r²SCAN run on iridium (Fm-3m), F_Ir finished: relaxation volume (216-site supercell) = -1.4 Å³, distance from the defect atom to the nearest Ir atom = 2.35 Å, displacement of the F defect atom from the center of its site = 0.55 Å, Bader charge of the F defect atom = -0.66 e
r2SCAN-D4//PBE0-D3(BJ) run on gas-phase reaction BH2(NEtMe) → BH2(NHMe) + C2H4 (remark: not checked against measurements) finished: reaction enthalpy at 298 K = 85.5 kJ/mol
r2SCAN+rVV10//PBE0-D3(BJ) run on gas-phase reaction NiCl2 → NiCl + Cl finished: reaction enthalpy at 298 K = 412.8 kJ/mol
PW6B95-D3(BJ)//ωB97X-D3(BJ) run on exchange reaction VOCl3(g) + AlH3(g) → VH(O)Cl2(g) + AlH2Cl(g) (remark: not checked against measurements; the saddle lies below the separated products) finished: activation enthalpy at 298 K (from separated reactants, singlet path) = -59.7 kJ/mol
DD-PBE0 on HSE06 geometries run on silicon, O_i–Pt_Si center, charge -1, spin 1/2, about Cs symmetry, nucleus: Si with 4 Si at 2.32 to 2.37 Å, 3.86 Å from the atom with the most spin, mean of 2 alike (remark: sensitive to the k-mesh; the isotropic part lacks core polarization) finished: isotropic ²⁹Si hyperfine coupling a = -25.2 MHz, axial ²⁹Si hyperfine coupling b (A∥ = a + 2b) = -2.88 MHz
a collision-limit estimate on r2SCAN-D4//PBE0-D3(BJ) run on gas-phase reaction HfCl3(NEt2) → HfCl2(NEt2) + Cl (remark: not checked against measurements) finished: log10 of an upper bound on the high-pressure rate constant in s⁻¹ (200 °C) = -39.4, log10 of an upper bound on the high-pressure rate constant in s⁻¹ (300 °C) = -29.5, log10 of an upper bound on the high-pressure rate constant in s⁻¹ (400 °C) = -22.6
r2SCAN+rVV10 run on 6.25% Ge-substituted polar orthorhombic ZrO2 (Pca21) with layer-by-layer dopant filling of adjacent cation planes normal to b, stress-free, Zr30Ge2O64 cell, uniform polarization reversal with the polar and spacer layers swapping roles (remark: not checked against measurements) finished: energy of the reversed state relative to the start, with the dopants left in place = 0.1 meV per formula unit, spontaneous polarization (half the charge switched along c) = 42.1 μC/cm²
r2SCAN with HSE06 band edges run on ferroelectric LN (R3c), Ga_Nb, with the pure elements as reservoirs (remark: not checked against measurements) finished: formation energy with Fermi level in mid gap = 5.66 eV, most stable charge with Fermi level in mid gap = -2 e
PBEsol on r2SCAN+rVV10 geometries run on free-standing (001) slab of polar orthorhombic (Pca21) ZrO2 with 8 cation layers, polar axis c, with 2 × (O replaced by 2 F) on each face per 27 Å² cell, faces named by its polarization as cut (remark: not checked against measurements; the film left that phase as it relaxed, and what it became depends on the search) finished: excess energy per surface area (mean of both faces, relative to the crystal and free HF and H2O at 0 K) = -1.419 J/m², energy relative to the bulk monoclinic (P21/c) phase and free HF and H2O at 0 K = -243.3 meV per cation, vacuum level at the polarization's positive face minus that at its negative face = 0.01 eV
r2SCAN-D4//ωB97X-D3(BJ) run on dissociative (e,2e) reaction of gas-phase ZnCl(OCH2CF3) leading to atomic Cl and rearranged Zn(OCH2CF3)⁺ (remark: not checked against measurements) finished: thermochemical threshold energy at 0 K = 12.82 eV
LDA run on polar Pca2₁ phase of ZrO2 with 3.12 cat.% Ba and compensating vacancies on 1.56% of O sites, (001) film at +3% biaxial strain, one quasi-random Zr31BaO63 cell, uniform polarization reversal with oxygen crossing the cation planes, through Pbcm (remark: the same calculation in r2SCAN+rVV10 missed its lab check; real films switch at far lower fields) finished: intrinsic coercive field from the path's steepest slope (forward) = 13.4 MV/cm, intrinsic coercive field from the path's steepest slope (backward) = 13.4 MV/cm
CCSD(T)//ωB97X-D3(BJ) run on gas-phase electron-impact dissociative ionization e + CH2I2 → CH2I⁺ + I + 2e finished: thermochemical threshold energy at 0 K = 10.36 eV
r2SCAN+rVV10//rev-vdW-DF2 run on POF3* → PF2O* + F* on Mo(110) (remark: the same calculation in rev-vdW-DF2 missed its lab check) finished: activation barrier from the adsorbed reactant = 0.01 eV, energy of the transition state relative to the gas-phase reactant = -1.88 eV
CCSD(T)//ωB97X-D3(BJ) run on the gas-phase dissociative electron attachment e⁻ + BiOCl → BiO + Cl⁻ (remark: not checked against measurements) finished: thermochemical threshold energy at 0 K = -0.70 eV
optB88-vdW//r2SCAN+rVV10 run on non-crystalline Si3N4 with 4.3 surface NH2 and 4.3 surface NH per square nanometer, reaction N-H* + PH3 → N-PH2* + H2, 1.16 nm² cell (remark: not checked against measurements; its edge-sharing tetrahedra may be unusually reactive; one patch of a glass that a learned potential made; the slab has a lower form) finished: reaction energy (from the separated reactants to the adsorbed products) = 0.05 eV, reaction energy (from the separated reactants to the separated products) = 0.17 eV, desorption energy of the gaseous product = 0.12 eV
ωB97M-V//PBE0-D3(BJ) run on the gas-phase reaction SiHMe(OEt)2 + H2O → SiH(OH)(OEt)2 + CH4 finished: reaction enthalpy at 298 K = -110.9 kJ/mol, Gibbs energy of reaction at 298 K and 1 bar = -108 kJ/mol, Gibbs energy of reaction at 500 K and 1 bar = -105 kJ/mol, Gibbs energy of reaction at 700 K and 1 bar = -102 kJ/mol
ωB97M-V//ωB97X-D3(BJ) run on the gas-phase dissociative ionization e⁻ + N2O → N2 + O⁺ + 2 e⁻, parent molecule: nitrous oxide finished: thermochemical threshold energy at 0 K = 15.42 eV
rev-vdW-DF2 run on CHC(C)NH2* → CC(C)NH2* + H* on Co(0001) (remark: not checked against measurements) finished: reaction energy (each species adsorbed separately) = 0.08 eV
PBE0-D3(BJ)//ωB97X-D3(BJ) run on splitting of a free CaCl2 molecule into neutral CaCl and Cl fragments (remark: not checked against measurements) finished: bond dissociation energy at 0 K = 4.85 eV
G₀W₀@r2SCAN + r2SCAN relaxation energies run on bixbyite scandia, Cl_i (remark: a lower state may be missing; the host's gap may be too narrow; not converged with the cell's size; not checked against measurements) finished: transition level above valence band (+1/-1) = 1.94 eV
PBEsol + Landauer transport run on the hcp Ru(0001) / one sheet of graphene / CsCl-type NiAl(110) junction, listed from the bottom up, matched at 15:18:8 surface cells, strained by up to 2.6%, each crystal's close-packed rows turned from the last one's by 18° then 19°, taking the sheet's zigzag rows (remark: the same calculation in r2SCAN missed its lab check on sharp joins of pure metals; an idealized interface; a lower structure may exist) finished: specific resistance = 5.48 fΩ m², mean electron reflection probability (incident from the lower Ru) = 90.6 %, mean electron reflection probability (incident from the upper NiAl) = 84.5 %, Landauer conductance per area = 0.1597 ×10¹⁵ S/m²
HISS run on As DB (backed by 2 Ga) near the Al2O3/GaAs(001) interface (As-terminated GaAs), 0.7 Å into the GaAs from interface 1, the upper As-terminated (001) face of GaAs against Al2O3 (remark: one site in one model; the same calculation in HSE06 failed its lab check on Si and SiC) finished: transition level above valence band of GaAs (+1/-1) = 1.03 eV
r²SCAN run on 1.3×10²¹ cm⁻³ Bi-doped SiC (polytype 4H, P63mc, Si-site dopant fraction 2.78%), periodic array of neutral dopants, site beside 4 C (quasi-cubic), at the undoped r2SCAN lattice, site symmetry 3m, no spin-orbit coupling (remark: not checked against measurements; another form is close in energy, and other methods may prefer it; its carriers are neither clearly free nor bound) finished: shift on doping of the lowest level into which the conduction band edge splits = -0.270 eV, spectral weight of the lowest level into which the conduction band edge splits = 49 %, shift on doping of the second-lowest level into which the conduction band edge splits = 0.000 eV, spectral weight of the second-lowest level into which the conduction band edge splits = 41 %
transition-state theory on r2SCAN+rVV10 run on clean (110) facet of W, bis(ethylbenzene)molybdenum adsorbed on a full inhibitor layer of butanal (bound by butanal → C4H7O* + ½ H2; 4.0 per nm²), 1.48 nm² cell, gas at 10 Pa (remark: not checked against measurements; with estimated vibrations) finished: log10 of the equilibrium fractional coverage by the intact molecule, ignoring reactions (250 °C) = -7.6